{"compound": "TiNb3S8", "space_group": "P-3m1", "method": "PET-MAD-S 1.6 (machine-learned potential)", "remark": "doubtful: it includes the strain energy of another functional's geometry", "mixing energy relative to TiS2 and NbS2 in the P-3m1 structure [meV/atom]": 3.116}